[PBEsol] Na₂Li₂PbSb₂, (101̄1) thin film, ~8 Å thick, indexed on the ordered crystal's axes, outermost Li replaced by In: ionisation energy = 4.19 eV
[r2SCAN+SOC] Sc₂CS (P6₃/mmc, no. 194), As_S, 1 of 8 replaced: ΔE_sub = 2.89 eV
[PBEsol] K₄Re₂OCl₁₀ (Fmmm, no. 69) (remark: not the ground state): lattice parameter along the a axis = 9.893 Å, lattice parameter b = 9.918 Å, c-axis lattice parameter = 17.59 Å
[r2SCAN+D3(BJ)-ATM] Cd5SSe4 (I-4), (100) surface, 19.1 Å film: ionisation energy = 5.80 eV
[PBEsol] Ba₄PoI₄ (C2/m, no. 12): E_f = -1.71 eV atom⁻¹
[HSE06] CsMnBr3 (P63/mmc), (10-10) surface, 19.6 Å film (remark: not the ground state): ionisation energy = 5.88 eV
[TM] TaMoSi₂C₄(112̄0) (P3m1, no. 156), film thickness 7.8 Å: vacuum work function = 4.45 eV
[HSE06] ZrV₂WC₂ (Pmma, no. 51): electronic density of states near the Fermi level (within about 0.4 eV) = 0.336 states/eV per atom
[r2SCAN+D3(BJ)] PdNb2S6 (C2/m), Cl substituting for S (site 1 of 3), 8.33% Cl: lattice parameter along the a axis = 11.87 Å, lattice parameter b = 3.286 Å, c-axis lattice parameter = 9.898 Å, mean dopant–neighbour distance over the 3 closest atoms = 2.540 Å, volume change per atom = 0.643 %
[r2SCAN] ZrAuAl₂(010) (Cmcm, no. 63), film thickness 15.3 Å: E_surf = 1.73 J/m^2
[mBEEF] Au₂Zn₃(010) (Fdd2, no. 43), film thickness 13.2 Å (remark: doubtful): electronic density of states near the Fermi level (within about 0.2 eV) = 0.261 states/eV per atom
[HSE06] ScAlGe, (100) thin film, ~8 Å thick, indexed on the ordered crystal's axes, outermost Al replaced by Ga: electronic density of states near the Fermi level (within about 0.2 eV) = 0.355 states/eV per atom
[r2SCAN] Nb2Ti3C5 (C2/m): E_f = -0.94 eV atom⁻¹
[PBEsol] NiHfAs₂ (Pnma, no. 62) (remark: without LO-TO splitting): highest-frequency Γ mode without LO–TO splitting = 259 1/cm
[LDA] Y₄SiPTe₂ (P2/m, no. 10) (remark: doubtful: it includes the strain energy of another functional's geometry): E_f = -1.40 eV atom⁻¹
[r2SCAN+rVV10] B2 IrAl (Pm3̄m, no. 221), Ga_Ir, 1 of 16 replaced: ΔE_sub = 2.77 eV